Relaxed structures from a DFT study of SiHCl3 adsorbed on Si-terminated Mo3Si(110) precovered with 5.9 I per nm²

They can include metastable forms and reference structures, such as a clean host or a free molecule. Learned potentials proposed many of the starting structures, and made any amorphous part.

A slab (Cl3HI8Mo48Si25), relaxed in rev-vdW-DF2 with the first 32 atoms held:
85
Lattice="11.9807 0 0 -3.9936 11.2955 0 0 0 27.5" pbc="T T F"
Si 5.99 0 6
Si 9.984 1.412 6
Si 1.997 2.824 6
Si 5.99 4.236 6
Si -1.997 5.648 6
Si 1.997 7.06 6
Si 5.99 8.472 6
Si -1.997 9.884 6
Mo 0.499 0.706 6.865
Mo 3.494 0.706 6.865
Mo -0.499 3.53 6.865
Mo 8.486 3.53 6.865
Mo 4.493 6.354 6.865
Mo 7.488 6.354 6.865
Mo 0.499 9.178 6.865
Mo 3.494 9.178 6.865
Mo 7.987 0.706 7.729
Mo 5.99 2.118 7.729
Mo 3.994 3.53 7.729
Mo 1.997 4.942 7.729
Mo 0 6.354 7.729
Mo -1.997 7.766 7.729
Mo 7.987 9.178 7.729
Mo 5.99 10.589 7.729
Mo 1.498 2.118 8.594
Mo 10.483 2.118 8.594
Mo 6.489 4.942 8.594
Mo 9.485 4.942 8.594
Mo 2.496 7.766 8.594
Mo 5.491 7.766 8.594
Mo -1.498 10.589 8.594
Mo 1.498 10.589 8.594
Si 11.975 0 9.439
Si 3.992 1.418 9.44
Si 7.981 2.824 9.44
Si -0.001 4.241 9.44
Si 3.988 5.648 9.439
Si 7.985 7.065 9.44
Si -0.006 8.471 9.439
Si 3.992 9.889 9.439
Mo 9.419 0.628 10.323
Mo 6.542 0.794 10.324
Mo 5.425 3.451 10.325
Mo 2.549 3.619 10.324
Mo 1.432 6.275 10.324
Mo -1.446 6.441 10.323
Mo -2.563 9.099 10.324
Mo 6.542 9.266 10.323
Mo 1.997 0.705 11.123
Mo 0.001 2.119 11.123
Mo 9.983 3.527 11.124
Mo 7.988 4.941 11.125
Mo 5.99 6.351 11.124
Mo 3.995 7.766 11.124
Mo 1.997 9.176 11.124
Mo 0.003 10.591 11.123
Mo 4.387 1.947 12.129
Mo 7.612 2.273 12.13
Mo 0.391 4.773 12.127
Mo 3.62 5.1 12.129
Mo 8.379 7.593 12.127
Mo -0.374 7.923 12.123
Mo 4.386 10.418 12.127
Mo 7.613 10.748 12.127
Si 6 0.059 12.697
Si 9.931 1.385 12.698
Si 2 2.884 12.692
Si 5.937 4.208 12.698
Si -1.991 5.705 12.697
Si 1.943 7.035 12.697
Si 5.997 8.53 12.695
Si -2.05 9.86 12.694
I 11.232 0.447 14.841
I 3.304 1.982 14.837
I 7.226 3.258 14.847
I -0.674 4.804 14.84
I 3.232 6.099 14.842
I 7.311 7.628 14.839
I -0.77 8.909 14.829
I 3.342 10.427 14.838
H 5.097 0.277 16.982
Cl 1.299 8.956 18.213
Cl -1.43 10.888 18.208
Si 0.617 10.888 18.197
Cl 5.299 0.567 19.855

A slab (Cl3HI8Mo48Si25), relaxed in rev-vdW-DF2 with the first 32 atoms held:
85
Lattice="11.9807 0 0 -3.9936 11.2955 0 0 0 27.5" pbc="T T F"
Si 5.99 0 6
Si 9.984 1.412 6
Si 1.997 2.824 6
Si 5.99 4.236 6
Si -1.997 5.648 6
Si 1.997 7.06 6
Si 5.99 8.472 6
Si -1.997 9.884 6
Mo 0.499 0.706 6.865
Mo 3.494 0.706 6.865
Mo -0.499 3.53 6.865
Mo 8.486 3.53 6.865
Mo 4.493 6.354 6.865
Mo 7.488 6.354 6.865
Mo 0.499 9.178 6.865
Mo 3.494 9.178 6.865
Mo 7.987 0.706 7.729
Mo 5.99 2.118 7.729
Mo 3.994 3.53 7.729
Mo 1.997 4.942 7.729
Mo 0 6.354 7.729
Mo -1.997 7.766 7.729
Mo 7.987 9.178 7.729
Mo 5.99 10.589 7.729
Mo 1.498 2.118 8.594
Mo 10.483 2.118 8.594
Mo 6.489 4.942 8.594
Mo 9.485 4.942 8.594
Mo 2.496 7.766 8.594
Mo 5.491 7.766 8.594
Mo -1.498 10.589 8.594
Mo 1.498 10.589 8.594
Si 11.975 0 9.44
Si 3.992 1.418 9.44
Si 7.981 2.823 9.44
Si -0.002 4.242 9.44
Si 3.988 5.647 9.44
Si 7.986 7.065 9.44
Si -0.006 8.471 9.441
Si 3.991 9.89 9.44
Mo 9.419 0.626 10.324
Mo 6.542 0.795 10.324
Mo 5.426 3.451 10.323
Mo 2.549 3.618 10.325
Mo 1.433 6.275 10.323
Mo -1.445 6.443 10.326
Mo -2.561 9.098 10.322
Mo 6.541 9.265 10.323
Mo 1.997 0.704 11.123
Mo 0.003 2.121 11.123
Mo 9.983 3.528 11.123
Mo 7.988 4.943 11.125
Mo 5.99 6.352 11.124
Mo 3.996 7.766 11.125
Mo 1.997 9.176 11.124
Mo 0.002 10.59 11.125
Mo 4.388 1.948 12.128
Mo 7.613 2.275 12.129
Mo 0.397 4.774 12.126
Mo 3.62 5.098 12.13
Mo 8.382 7.6 12.128
Mo -0.372 7.925 12.13
Mo 4.387 10.419 12.129
Mo 7.615 10.745 12.123
Si 5.998 0.057 12.696
Si 9.933 1.39 12.693
Si 2.004 2.881 12.697
Si 5.94 4.209 12.696
Si -1.994 5.704 12.695
Si 1.947 7.034 12.695
Si 5.998 8.528 12.695
Si -2.048 9.859 12.696
I 11.219 0.451 14.826
I 3.334 1.97 14.836
I 7.237 3.271 14.847
I -0.692 4.807 14.832
I 3.237 6.096 14.848
I 7.319 7.629 14.844
I -0.755 8.926 14.847
I 3.328 10.452 14.844
Cl 1.543 3.857 17.933
Cl 1.292 0.536 18.172
Cl 10.516 2.427 18.173
Si 0.489 2.32 18.772
H 0.558 2.417 20.243

A slab (Cl3HI8Mo48Si25), relaxed in rev-vdW-DF2 with the first 32 atoms held:
85
Lattice="11.9807 0 0 -3.9936 11.2955 0 0 0 27.5" pbc="T T F"
Si 5.99 0 6
Si 9.984 1.412 6
Si 1.997 2.824 6
Si 5.99 4.236 6
Si -1.997 5.648 6
Si 1.997 7.06 6
Si 5.99 8.472 6
Si -1.997 9.884 6
Mo 0.499 0.706 6.865
Mo 3.494 0.706 6.865
Mo -0.499 3.53 6.865
Mo 8.486 3.53 6.865
Mo 4.493 6.354 6.865
Mo 7.488 6.354 6.865
Mo 0.499 9.178 6.865
Mo 3.494 9.178 6.865
Mo 7.987 0.706 7.729
Mo 5.99 2.118 7.729
Mo 3.994 3.53 7.729
Mo 1.997 4.942 7.729
Mo 0 6.354 7.729
Mo -1.997 7.766 7.729
Mo 7.987 9.178 7.729
Mo 5.99 10.589 7.729
Mo 1.498 2.118 8.594
Mo 10.483 2.118 8.594
Mo 6.489 4.942 8.594
Mo 9.485 4.942 8.594
Mo 2.496 7.766 8.594
Mo 5.491 7.766 8.594
Mo -1.498 10.589 8.594
Mo 1.498 10.589 8.594
Si 11.975 0 9.439
Si 3.992 1.417 9.439
Si 7.981 2.824 9.44
Si -0.002 4.242 9.44
Si 3.988 5.647 9.438
Si 7.986 7.065 9.439
Si -0.006 8.472 9.441
Si 3.992 9.89 9.44
Mo 9.418 0.627 10.325
Mo 6.541 0.794 10.324
Mo 5.426 3.45 10.323
Mo 2.548 3.617 10.323
Mo 1.432 6.275 10.323
Mo -1.445 6.443 10.325
Mo -2.563 9.098 10.324
Mo 6.541 9.266 10.324
Mo 1.996 0.705 11.123
Mo 0.001 2.119 11.124
Mo 9.984 3.528 11.125
Mo 7.99 4.944 11.124
Mo 5.991 6.352 11.123
Mo 3.996 7.766 11.123
Mo 1.996 9.175 11.124
Mo 0.003 10.591 11.124
Mo 4.385 1.946 12.128
Mo 7.613 2.273 12.127
Mo 0.395 4.774 12.127
Mo 3.623 5.099 12.123
Mo 8.379 7.593 12.129
Mo -0.374 7.921 12.129
Mo 4.385 10.418 12.129
Mo 7.61 10.749 12.126
Si 5.997 0.058 12.699
Si 9.93 1.387 12.698
Si 2.003 2.883 12.696
Si 5.94 4.21 12.694
Si -1.987 5.707 12.698
Si 1.945 7.029 12.697
Si 5.996 8.53 12.696
Si -2.054 9.863 12.69
I 11.222 0.445 14.84
I 3.316 1.983 14.84
I 7.223 3.272 14.839
I -0.671 4.797 14.844
I 3.29 6.076 14.827
I 7.311 7.626 14.84
I -0.782 8.95 14.836
I 3.312 10.434 14.843
H 0.873 7.261 16.738
Si 1.281 7.008 18.132
Cl 1.35 4.991 18.472
Cl 3.134 7.817 18.458
Cl -0.073 7.873 19.397

A slab (Cl3HI8Mo48Si25), relaxed in rev-vdW-DF2 with the first 32 atoms held:
85
Lattice="11.9807 0 0 -3.9936 11.2955 0 0 0 27.5" pbc="T T F"
Si 5.99 0 6
Si 9.984 1.412 6
Si 1.997 2.824 6
Si 5.99 4.236 6
Si -1.997 5.648 6
Si 1.997 7.06 6
Si 5.99 8.472 6
Si -1.997 9.884 6
Mo 0.499 0.706 6.865
Mo 3.494 0.706 6.865
Mo -0.499 3.53 6.865
Mo 8.486 3.53 6.865
Mo 4.493 6.354 6.865
Mo 7.488 6.354 6.865
Mo 0.499 9.178 6.865
Mo 3.494 9.178 6.865
Mo 7.987 0.706 7.729
Mo 5.99 2.118 7.729
Mo 3.994 3.53 7.729
Mo 1.997 4.942 7.729
Mo 0 6.354 7.729
Mo -1.997 7.766 7.729
Mo 7.987 9.178 7.729
Mo 5.99 10.589 7.729
Mo 1.498 2.118 8.594
Mo 10.483 2.118 8.594
Mo 6.489 4.942 8.594
Mo 9.485 4.942 8.594
Mo 2.496 7.766 8.594
Mo 5.491 7.766 8.594
Mo -1.498 10.589 8.594
Mo 1.498 10.589 8.594
Si 11.975 0 9.439
Si 3.992 1.418 9.439
Si 7.982 2.824 9.439
Si -0.002 4.242 9.44
Si 3.987 5.648 9.44
Si 7.985 7.066 9.44
Si -0.006 8.472 9.44
Si 3.992 9.889 9.44
Mo 9.419 0.627 10.324
Mo 6.543 0.794 10.323
Mo 5.426 3.451 10.324
Mo 2.548 3.619 10.324
Mo 1.431 6.275 10.325
Mo -1.446 6.442 10.323
Mo -2.563 9.099 10.324
Mo 6.542 9.266 10.324
Mo 1.996 0.703 11.123
Mo 0.001 2.118 11.124
Mo 9.984 3.528 11.124
Mo 7.989 4.943 11.124
Mo 5.991 6.353 11.124
Mo 3.996 7.768 11.123
Mo 1.997 9.177 11.124
Mo 0.001 10.59 11.124
Mo 4.387 1.947 12.123
Mo 7.615 2.276 12.126
Mo 0.39 4.77 12.129
Mo 3.621 5.099 12.123
Mo 8.38 7.596 12.13
Mo -0.376 7.923 12.127
Mo 4.386 10.42 12.13
Mo 7.613 10.746 12.129
Si 5.997 0.059 12.696
Si 9.931 1.385 12.696
Si 2.002 2.881 12.694
Si 5.938 4.21 12.697
Si -1.988 5.707 12.696
Si 1.943 7.038 12.695
Si 5.998 8.531 12.696
Si -2.05 9.857 12.697
I 11.227 0.447 14.842
I 3.318 1.986 14.831
I 7.235 3.258 14.833
I -0.666 4.796 14.845
I 3.223 6.109 14.829
I 7.314 7.618 14.845
I -0.753 8.919 14.843
I 3.321 10.45 14.845
Cl 5.576 5.254 17.866
Cl 5.261 1.955 18.298
Cl 2.548 3.91 18.296
Si 4.519 3.787 18.825
H 4.648 3.965 20.283

A slab (Cl3HI8Mo48Si25), relaxed in rev-vdW-DF2 with the first 32 atoms held:
85
Lattice="11.9807 0 0 -3.9936 11.2955 0 0 0 27.5" pbc="T T F"
Si 5.99 0 6
Si 9.984 1.412 6
Si 1.997 2.824 6
Si 5.99 4.236 6
Si -1.997 5.648 6
Si 1.997 7.06 6
Si 5.99 8.472 6
Si -1.997 9.884 6
Mo 0.499 0.706 6.865
Mo 3.494 0.706 6.865
Mo -0.499 3.53 6.865
Mo 8.486 3.53 6.865
Mo 4.493 6.354 6.865
Mo 7.488 6.354 6.865
Mo 0.499 9.178 6.865
Mo 3.494 9.178 6.865
Mo 7.987 0.706 7.729
Mo 5.99 2.118 7.729
Mo 3.994 3.53 7.729
Mo 1.997 4.942 7.729
Mo 0 6.354 7.729
Mo -1.997 7.766 7.729
Mo 7.987 9.178 7.729
Mo 5.99 10.589 7.729
Mo 1.498 2.118 8.594
Mo 10.483 2.118 8.594
Mo 6.489 4.942 8.594
Mo 9.485 4.942 8.594
Mo 2.496 7.766 8.594
Mo 5.491 7.766 8.594
Mo -1.498 10.589 8.594
Mo 1.498 10.589 8.594
Si 3.999 1.412 9.439
Si 7.989 2.818 9.439
Si 0.006 4.236 9.44
Si 3.996 5.642 9.44
Si 7.993 7.06 9.439
Si 0.002 8.466 9.44
Si 4 9.884 9.44
Si -3.992 11.29 9.44
Mo 9.432 0.617 10.323
Mo 6.555 0.784 10.323
Mo 5.439 3.441 10.323
Mo 2.562 3.609 10.324
Mo 1.446 6.266 10.323
Mo -1.432 6.432 10.324
Mo -2.549 9.088 10.324
Mo 6.556 9.257 10.325
Mo 1.997 0.707 11.123
Mo -0.003 2.116 11.124
Mo 9.983 3.531 11.124
Mo 7.985 4.941 11.124
Mo 5.991 6.357 11.124
Mo 3.992 7.766 11.125
Mo 1.998 9.18 11.124
Mo -0.001 10.589 11.123
Mo 4.367 1.959 12.127
Mo 7.593 2.289 12.126
Mo 0.374 4.784 12.124
Mo 3.602 5.114 12.127
Mo 8.36 7.606 12.129
Mo -0.391 7.934 12.127
Mo 4.369 10.434 12.13
Mo 7.594 10.76 12.128
Si 6.043 0.027 12.697
Si 9.973 1.353 12.697
Si 2.049 2.847 12.695
Si 5.983 4.178 12.695
Si -1.943 5.673 12.697
Si 1.991 7.002 12.697
Si 6.043 8.499 12.698
Si -1.999 9.823 12.691
I 4.741 0.964 14.84
I 8.629 2.284 14.836
I 0.77 3.798 14.832
I 4.671 5.079 14.839
I 8.748 6.607 14.841
I 0.673 7.904 14.84
I 4.755 9.451 14.847
I -3.3 10.72 14.836
H 10.88 1.144 16.88
Si 11.311 1.774 18.143
Cl 1.376 1.776 18.24
Cl 10.623 3.701 18.218
Cl 10.555 0.721 19.723
